Relaxed structures from a DFT study of CH3C(C)NC adsorbed on Al/Co-terminated CoAl(110) precovered with 2.2 I per nm²

They can include metastable forms and reference structures, such as a clean host or a free molecule. Learned potentials proposed many of the starting structures, and made any amorphous part.

A slab (Al32Co32I2), relaxed in rev-vdW-DF2 with the first 32 atoms held:
66
Lattice="9.8332 0 0 -3.2777 9.2708 0 0 0 22.5" pbc="T T F"
Al 0 0 6
Co 2.458 0 6
Al 4.917 0 6
Co 7.375 0 6
Co -0.819 2.318 6
Al 1.639 2.318 6
Co 4.097 2.318 6
Al 6.555 2.318 6
Al -1.639 4.635 6
Co 0.819 4.635 6
Al 3.278 4.635 6
Co 5.736 4.635 6
Co -2.458 6.953 6
Al 0 6.953 6
Co 2.458 6.953 6
Al 4.917 6.953 6
Co 0.819 1.159 8.007
Al 3.278 1.159 8.007
Co 5.736 1.159 8.007
Al 8.194 1.159 8.007
Al 0 3.477 8.007
Co 2.458 3.477 8.007
Al 4.917 3.477 8.007
Co 7.375 3.477 8.007
Co -0.819 5.794 8.007
Al 1.639 5.794 8.007
Co 4.097 5.794 8.007
Al 6.555 5.794 8.007
Al -1.639 8.112 8.007
Co 0.819 8.112 8.007
Al 3.278 8.112 8.007
Co 5.736 8.112 8.007
Al 0.001 0 10.02
Co 2.459 0 10.007
Al 4.917 0 10.02
Co 7.376 0 10.007
Co -0.814 2.314 9.999
Al 1.631 2.324 10.034
Co 4.102 2.314 9.999
Al 6.548 2.324 10.034
Al -1.638 4.635 9.996
Co 0.82 4.635 9.992
Al 3.278 4.635 9.996
Co 5.737 4.635 9.992
Al 0.009 6.946 10.034
Al 4.926 6.946 10.034
Co 2.454 6.955 9.999
Co 7.371 6.955 9.999
Co 2.489 3.526 11.935
Co 7.406 3.526 11.935
Co -0.847 5.742 11.936
Co 4.069 5.742 11.936
Co 0.787 1.111 12.001
Co 5.704 1.111 12.001
Co 0.856 8.157 12.001
Co 5.773 8.157 12.001
Al 3.209 1.22 12.061
Al 8.126 1.22 12.061
Al 0.031 3.464 12.131
Al 4.948 3.464 12.131
Al 1.611 5.804 12.132
Al 6.527 5.804 12.132
Al -1.566 8.048 12.059
Al 3.35 8.048 12.059
I -0.001 0 14.23
I 4.912 0.002 14.23

A slab (Al32Co32I2), relaxed in rev-vdW-DF2 with the first 32 atoms held:
66
Lattice="9.8332 0 0 -3.2777 9.2708 0 0 0 22.5" pbc="T T F"
Al 0 0 6
Co 2.458 0 6
Al 4.917 0 6
Co 7.375 0 6
Co -0.819 2.318 6
Al 1.639 2.318 6
Co 4.097 2.318 6
Al 6.555 2.318 6
Al -1.639 4.635 6
Co 0.819 4.635 6
Al 3.278 4.635 6
Co 5.736 4.635 6
Co -2.458 6.953 6
Al 0 6.953 6
Co 2.458 6.953 6
Al 4.917 6.953 6
Co 0.819 1.159 8.007
Al 3.278 1.159 8.007
Co 5.736 1.159 8.007
Al 8.194 1.159 8.007
Al 0 3.477 8.007
Co 2.458 3.477 8.007
Al 4.917 3.477 8.007
Co 7.375 3.477 8.007
Co -0.819 5.794 8.007
Al 1.639 5.794 8.007
Co 4.097 5.794 8.007
Al 6.555 5.794 8.007
Al -1.639 8.112 8.007
Co 0.819 8.112 8.007
Al 3.278 8.112 8.007
Co 5.736 8.112 8.007
Al 4.907 0.006 10.034
Al 9.823 0.006 10.034
Co -0.82 2.318 9.992
Al 1.639 2.317 9.997
Co 4.097 2.318 9.992
Al 6.555 2.318 9.997
Al -1.629 4.629 10.034
Co 0.816 4.638 10
Al 3.287 4.629 10.034
Co 5.732 4.639 10
Co -2.459 6.953 10.006
Al 0 6.952 10.019
Co 2.458 6.953 10.006
Al 4.916 6.954 10.019
Co -0.816 9.268 10
Co 4.1 9.269 10
Co 0.847 1.209 11.935
Co 5.764 1.21 11.935
Co 2.43 3.426 11.934
Co 7.347 3.428 11.935
Co -0.784 5.841 12.001
Co 4.133 5.842 11.999
Co 0.781 8.065 11.999
Co 5.699 8.066 12.001
Al 3.305 1.147 12.133
Al 8.221 1.148 12.132
Al -0.028 3.488 12.132
Al 4.888 3.489 12.133
Al 1.71 5.733 12.06
Al 6.626 5.734 12.061
Al -1.712 8.173 12.061
Al 3.204 8.174 12.06
I 0.003 6.954 14.23
I 4.91 6.954 14.23

A slab (Al32Co32I2), relaxed in rev-vdW-DF2 with the first 32 atoms held:
66
Lattice="9.8332 0 0 -3.2777 9.2708 0 0 0 22.5" pbc="T T F"
Al 0 0 6
Co 2.458 0 6
Al 4.917 0 6
Co 7.375 0 6
Co -0.819 2.318 6
Al 1.639 2.318 6
Co 4.097 2.318 6
Al 6.555 2.318 6
Al -1.639 4.635 6
Co 0.819 4.635 6
Al 3.278 4.635 6
Co 5.736 4.635 6
Co -2.458 6.953 6
Al 0 6.953 6
Co 2.458 6.953 6
Al 4.917 6.953 6
Co 0.819 1.159 8.007
Al 3.278 1.159 8.007
Co 5.736 1.159 8.007
Al 8.194 1.159 8.007
Al 0 3.477 8.007
Co 2.458 3.477 8.007
Al 4.917 3.477 8.007
Co 7.375 3.477 8.007
Co -0.819 5.794 8.007
Al 1.639 5.794 8.007
Co 4.097 5.794 8.007
Al 6.555 5.794 8.007
Al -1.639 8.112 8.007
Co 0.819 8.112 8.007
Al 3.278 8.112 8.007
Co 5.736 8.112 8.007
Co 2.446 0.008 9.998
Al 4.915 0.001 10.008
Co -0.811 2.311 9.998
Al 1.637 2.319 10.026
Co 4.086 2.327 9.998
Al 6.554 2.319 9.992
Co 0.828 4.63 9.998
Co 5.724 4.643 9.998
Al 8.193 4.637 10.008
Co 2.466 6.947 9.998
Al -0.002 6.954 9.992
Al 4.915 6.954 10.026
Co 7.364 6.962 9.998
Co 4.106 9.265 9.998
Al -0.001 0.001 10.067
Al 3.276 4.636 10.067
Co 5.759 1.196 11.918
Co 7.348 3.442 11.918
Co -0.796 5.832 11.918
Co 0.792 8.078 11.918
Co 0.855 1.212 12.01
Co 2.42 3.426 12.009
Co 4.132 5.847 12.009
Co 5.698 8.061 12.009
Al 3.353 1.105 12.08
Al 8.206 1.151 12.123
Al -0.08 3.534 12.082
Al 4.901 3.488 12.124
Al 6.631 5.741 12.081
Al 1.65 5.786 12.123
Al -1.655 8.123 12.124
Al 3.198 8.169 12.082
I 1.629 2.326 14.253
I 4.908 6.959 14.253

A slab (Al32Co32I2), relaxed in rev-vdW-DF2 with the first 32 atoms held:
66
Lattice="9.8332 0 0 -3.2777 9.2708 0 0 0 22.5" pbc="T T F"
Al 0 0 6
Co 2.458 0 6
Al 4.917 0 6
Co 7.375 0 6
Co -0.819 2.318 6
Al 1.639 2.318 6
Co 4.097 2.318 6
Al 6.555 2.318 6
Al -1.639 4.635 6
Co 0.819 4.635 6
Al 3.278 4.635 6
Co 5.736 4.635 6
Co -2.458 6.953 6
Al 0 6.953 6
Co 2.458 6.953 6
Al 4.917 6.953 6
Co 0.819 1.159 8.007
Al 3.278 1.159 8.007
Co 5.736 1.159 8.007
Al 8.194 1.159 8.007
Al 0 3.477 8.007
Co 2.458 3.477 8.007
Al 4.917 3.477 8.007
Co 7.375 3.477 8.007
Co -0.819 5.794 8.007
Al 1.639 5.794 8.007
Co 4.097 5.794 8.007
Al 6.555 5.794 8.007
Al -1.639 8.112 8.007
Co 0.819 8.112 8.007
Al 3.278 8.112 8.007
Co 5.736 8.112 8.007
Co 2.458 0.004 10.002
Al 4.918 0.003 10.032
Co -0.815 2.323 9.997
Al 1.638 2.314 10.032
Co 4.099 2.314 10.002
Al 6.546 2.325 10.019
Co 0.818 4.632 9.99
Al 3.268 4.642 10.007
Co 5.74 4.636 10.002
Al 8.192 4.633 10.032
Al 0.01 6.946 10.007
Co 2.461 6.956 9.99
Al 4.92 6.955 10.032
Co 7.371 6.953 10.002
Al -3.268 9.264 10.019
Co 4.094 9.265 9.997
Co 2.454 3.488 11.937
Co -0.806 5.793 11.937
Co 4.085 5.794 11.936
Co 0.825 8.099 11.937
Co 0.8 1.129 12.004
Co 5.758 1.188 12.004
Al 8.195 1.158 11.98
Co 7.355 3.447 12.004
Co 5.758 8.141 12.005
Al 3.279 1.158 12.116
Al 0.004 3.481 12.105
Al 4.853 3.522 12.08
Al 1.64 5.794 12.141
Al 6.556 5.793 12.116
Al -1.574 8.066 12.08
Al 3.275 8.106 12.105
I 6.531 2.334 14.221
I -3.256 9.256 14.221

A slab (Al32C4Co32H3I2N), relaxed in rev-vdW-DF2 with the first 32 atoms held:
74
Lattice="9.8332 0 0 -3.2777 9.2708 0 0 0 25" pbc="T T F"
Al 0 0 6
Co 2.458 0 6
Al 4.917 0 6
Co 7.375 0 6
Co -0.819 2.318 6
Al 1.639 2.318 6
Co 4.097 2.318 6
Al 6.555 2.318 6
Al -1.639 4.635 6
Co 0.819 4.635 6
Al 3.278 4.635 6
Co 5.736 4.635 6
Co -2.458 6.953 6
Al 0 6.953 6
Co 2.458 6.953 6
Al 4.917 6.953 6
Co 0.819 1.159 8.007
Al 3.278 1.159 8.007
Co 5.736 1.159 8.007
Al 8.194 1.159 8.007
Al 0 3.477 8.007
Co 2.458 3.477 8.007
Al 4.917 3.477 8.007
Co 7.375 3.477 8.007
Co -0.819 5.794 8.007
Al 1.639 5.794 8.007
Co 4.097 5.794 8.007
Al 6.555 5.794 8.007
Al -1.639 8.112 8.007
Co 0.819 8.112 8.007
Al 3.278 8.112 8.007
Co 5.736 8.112 8.007
Al 1.659 2.346 9.943
Al 6.537 9.244 9.94
Co 2.456 0.003 10.004
Co -0.816 2.316 10.004
Co 4.096 2.318 10.017
Al 6.555 2.322 10.018
Co 0.821 4.634 10.017
Al 3.281 4.64 10.034
Co 5.738 4.632 10.014
Al 4.912 6.947 10.015
Al 0.004 6.954 10.018
Co 2.454 6.954 10.014
Co 7.372 6.956 10.022
Co 4.101 9.269 10.022
Al 8.184 4.64 10.054
Al 1.647 9.263 10.054
Co 0.824 1.165 11.827
Co 5.773 1.215 12.001
Co 7.322 3.434 12.016
Co -0.778 5.848 12.001
Co 4.126 5.835 11.959
Co 0.797 8.047 12.016
Co 5.797 8.197 12.019
Al 3.348 1.098 12.09
Al 8.236 1.153 12.092
Co 2.335 3.302 12.057
Al -0.081 3.522 12.09
Al 4.811 3.522 12.087
Al 1.718 5.709 12.087
Al 6.567 5.807 12.123
Al -1.658 8.148 12.092
Al 3.286 8.127 12.123
C 0.06 0.082 13.267
C 1.565 2.211 13.335
I 6.621 2.256 14.258
I -0.078 6.994 14.258
C 0.43 0.605 14.517
N 1.228 1.734 14.488
H 5.954 8.422 15.7
C 0.029 0.038 15.839
H 9.307 0.785 16.428
H -2.359 9.03 16.426

A slab (Al32C4Co32H3I2N), relaxed in rev-vdW-DF2 with the first 32 atoms held:
74
Lattice="9.8332 0 0 -3.2777 9.2708 0 0 0 25" pbc="T T F"
Al 0 0 6
Co 2.458 0 6
Al 4.917 0 6
Co 7.375 0 6
Co -0.819 2.318 6
Al 1.639 2.318 6
Co 4.097 2.318 6
Al 6.555 2.318 6
Al -1.639 4.635 6
Co 0.819 4.635 6
Al 3.278 4.635 6
Co 5.736 4.635 6
Co -2.458 6.953 6
Al 0 6.953 6
Co 2.458 6.953 6
Al 4.917 6.953 6
Co 0.819 1.159 8.007
Al 3.278 1.159 8.007
Co 5.736 1.159 8.007
Al 8.194 1.159 8.007
Al 0 3.477 8.007
Co 2.458 3.477 8.007
Al 4.917 3.477 8.007
Co 7.375 3.477 8.007
Co -0.819 5.794 8.007
Al 1.639 5.794 8.007
Co 4.097 5.794 8.007
Al 6.555 5.794 8.007
Al -1.639 8.112 8.007
Co 0.819 8.112 8.007
Al 3.278 8.112 8.007
Co 5.736 8.112 8.007
Al 6.574 2.344 9.945
Al 1.623 9.246 9.945
Co 2.465 0.007 10.021
Co 7.375 0 9.995
Co -0.819 2.322 10.015
Co 4.095 2.309 10.004
Al -1.639 4.635 10.034
Co 0.819 4.632 10.016
Al 3.267 4.639 10.018
Co 5.739 4.637 10.013
Al -0.006 6.946 10.023
Co 2.455 6.957 10.019
Co 7.372 6.951 10.013
Al -3.269 9.263 10.017
Al 1.635 2.324 10.056
Al 4.924 6.952 10.055
Co 5.752 1.126 11.837
Co 0.803 1.104 11.999
Al 8.189 1.14 12.039
Co 2.475 3.531 12.015
Al 4.904 3.466 12.02
Co -0.837 5.766 11.961
Co 4.059 5.759 12.001
Co 5.793 8.139 12.017
Co 0.929 8.244 12.024
Co 7.28 3.337 12.058
Al -0.022 3.463 12.127
Al 6.554 5.768 12.126
Al 1.569 5.872 12.095
Al -1.537 8.07 12.079
Al 3.345 8.085 12.118
Al 3.235 1.208 12.155
C 4.843 0.212 13.289
C 6.428 2.288 13.326
I 3.324 4.615 14.248
I 9.788 0.057 14.253
C 5.156 0.789 14.526
N 6.01 1.878 14.476
H 0.663 8.771 15.726
C 4.646 0.331 15.854
H 4.142 1.156 16.383
H 2.199 9.266 16.494

A slab (Al32C4Co32H3I2N), relaxed in rev-vdW-DF2 with the first 32 atoms held:
74
Lattice="9.8332 0 0 -3.2777 9.2708 0 0 0 25" pbc="T T F"
Al 0 0 6
Co 2.458 0 6
Al 4.917 0 6
Co 7.375 0 6
Co -0.819 2.318 6
Al 1.639 2.318 6
Co 4.097 2.318 6
Al 6.555 2.318 6
Al -1.639 4.635 6
Co 0.819 4.635 6
Al 3.278 4.635 6
Co 5.736 4.635 6
Co -2.458 6.953 6
Al 0 6.953 6
Co 2.458 6.953 6
Al 4.917 6.953 6
Co 0.819 1.159 8.007
Al 3.278 1.159 8.007
Co 5.736 1.159 8.007
Al 8.194 1.159 8.007
Al 0 3.477 8.007
Co 2.458 3.477 8.007
Al 4.917 3.477 8.007
Co 7.375 3.477 8.007
Co -0.819 5.794 8.007
Al 1.639 5.794 8.007
Co 4.097 5.794 8.007
Al 6.555 5.794 8.007
Al -1.639 8.112 8.007
Co 0.819 8.112 8.007
Al 3.278 8.112 8.007
Co 5.736 8.112 8.007
Al 4.925 0.004 10.014
Co -0.804 2.31 10.017
Al 1.632 2.317 9.988
Co 4.1 2.346 9.982
Al 6.567 2.327 10.002
Al -1.633 4.625 10.023
Co 0.836 4.623 10.018
Co 5.73 4.64 10.005
Al 3.269 4.657 10.041
Al -0.005 6.944 10.02
Co 7.364 6.946 9.983
Co 2.429 6.965 10.041
Al 4.908 6.954 10.015
Co -0.824 9.268 10.009
Co 4.098 9.268 10.004
Al 6.551 9.256 10.023
Al 3.405 1.169 11.932
Co -0.798 5.787 11.94
Al 8.268 1.106 12.043
Co 0.862 1.187 12.048
Co 5.818 1.206 11.956
Co 2.398 3.351 12.043
Co 7.365 3.414 12.005
Co 4.134 5.843 11.999
Co 5.716 8.05 12.001
Al -1.692 8.07 12.02
Al -0.051 3.504 12.126
Al 4.854 3.538 12.05
Al 6.622 5.734 12.056
Al 1.654 5.761 12.122
Co 0.778 8.121 12.109
Al 3.222 8.156 12.065
C 1.881 2.174 13.3
C 0.072 8.78 13.585
C 1.638 1.136 14.213
I 6.407 2.369 14.223
I 4.827 7.016 14.253
N 2.652 0.137 14.392
H -0.065 2.032 15.173
C 0.649 1.215 15.341
H 0.091 0.272 15.438
H 1.183 1.394 16.289

A slab (Al32C4Co32H3I2N), relaxed in rev-vdW-DF2 with the first 32 atoms held:
74
Lattice="9.8332 0 0 -3.2777 9.2708 0 0 0 25" pbc="T T F"
Al 0 0 6
Co 2.458 0 6
Al 4.917 0 6
Co 7.375 0 6
Co -0.819 2.318 6
Al 1.639 2.318 6
Co 4.097 2.318 6
Al 6.555 2.318 6
Al -1.639 4.635 6
Co 0.819 4.635 6
Al 3.278 4.635 6
Co 5.736 4.635 6
Co -2.458 6.953 6
Al 0 6.953 6
Co 2.458 6.953 6
Al 4.917 6.953 6
Co 0.819 1.159 8.007
Al 3.278 1.159 8.007
Co 5.736 1.159 8.007
Al 8.194 1.159 8.007
Al 0 3.477 8.007
Co 2.458 3.477 8.007
Al 4.917 3.477 8.007
Co 7.375 3.477 8.007
Co -0.819 5.794 8.007
Al 1.639 5.794 8.007
Co 4.097 5.794 8.007
Al 6.555 5.794 8.007
Al -1.639 8.112 8.007
Co 0.819 8.112 8.007
Al 3.278 8.112 8.007
Co 5.736 8.112 8.007
Al 0.007 0.001 9.988
Co 2.443 0.008 10.017
Co -0.814 2.321 10.009
Al 1.644 2.333 10.023
Co 4.097 2.32 10.004
Al 6.548 2.313 10.014
Al -1.634 4.644 10.02
Co 0.83 4.643 9.983
Al 3.287 4.635 10.015
Co 5.765 4.623 10.041
Co 2.465 6.949 10.005
Al 4.926 6.932 10.041
Al -0.006 6.964 10.023
Co 7.358 6.966 10.018
Co 4.095 9.242 9.982
Al 1.627 9.261 10.002
Al 8.068 1.148 11.932
Co -0.841 5.801 11.94
Co 0.778 1.131 12.048
Co 5.656 1.111 11.956
Al 3.205 1.212 12.043
Al 0.053 3.518 12.02
Co 2.479 3.538 12
Co 4.061 5.745 11.999
Co 0.83 8.174 12.005
Co 5.797 8.238 12.043
Al 4.973 3.433 12.064
Co 7.416 3.466 12.108
Al 6.54 5.827 12.122
Al 1.573 5.854 12.056
Al -1.588 8.084 12.126
Al 3.341 8.05 12.05
C 9.595 0.142 13.3
C 8.121 2.806 13.584
C 0.004 1.182 14.211
I 1.788 9.218 14.223
I 3.366 4.573 14.252
N 8.819 2.178 14.392
H 1.712 0.295 15.171
C 0.995 1.109 15.338
H 1.549 2.055 15.434
H 0.46 0.929 16.285
